Calculated properties

Mn3FeAu2C2 in Pm, No. 6 by r2SCAN meta-GGA -> density of states within about 0.4 eV of the Fermi level 0.394 states/eV per atom, spin polarisation near the Fermi level -45.83 %, highest zone-centre vibration of the computed cell 635.3 cm⁻¹, largest spin moment on one atom 2.859 μB, energy of mixing from Mn2AuC and Fe2AuC in the R-3m structure -3.240 meV/atom
TaAg2Cu3 in P4mm, No. 99 by HSE06 hybrid DFT -> calculated band gap 0.00 eV
Cu2In4SbPSe4 in C222, No. 21 by r2SCAN meta-GGA -> formation energy -0.44 eV/atom
Pb3HgSTe3 in R3m, No. 160 by HSE06 hybrid DFT -> formation energy -0.36 eV/atom
SrCaC4N4S4 in C2 by r2SCAN meta-GGA (remark: without LO-TO splitting) -> highest zone-center phonon 2096 cm-1
In2Al3As3Bi2 in Imm2 by AM05 -> volume 28.6 Å³/atom
RbCsHgTe in F-43m, No. 216 by GGA-PBEsol -> volume 40.3 Å³/atom
Na3Ba3AsSb2 in P-62m, No. 189 by DFT-LDA -> hole mass (harmonic mean over directions) 0.215 m_e
MgZnCd5Te7 in Cm, No. 8, under 1 GPa by GGA-PBEsol -> lowest optical phonon at the zone centre (negative if imaginary) 22.37 cm⁻¹
FeSi-type RuSi in P213, +0.75% biaxial strain in the (001) plane by PBEsol+DMFT -> largest lasting moment of a d shell in the paramagnet 0.051 μB, largest instantaneous moment of a d shell 1.420 μB
Pb5SSe2Te2 in I4mm, No. 107 by TM -> volume 30.5 Å³/atom
MoNi2Ga in P4/mmm, No. 123 by BEEF-vdW -> lowest optical phonon at the zone centre (negative if imaginary) 130.7 cm⁻¹
H2InBr5 in P1 by rVV10 -> hole mass (harmonic mean over directions) 1.012 m_e, shear modulus (Hill average) 5.15 GPa, Young's modulus (Hill average) 13.20 GPa, Poisson's ratio (Hill average) 0.282
Co2Ni2Ga3Hg in Fmmm, No. 69 by MACE-MPA-0 (machine-learned potential) -> transverse speed of sound in a polycrystal 1.982 km/s, elastic Debye temperature 281.5 K
Mg2Y2Cu2AsP3 in Cm by MACE-MPA-0 (machine-learned potential) -> bulk modulus 58 GPa
Nb6C2ON3 in Cm, No. 8, ε_biax = +1.2% in the (001) plane by HSE06 hybrid DFT -> calculated band gap 0.00 eV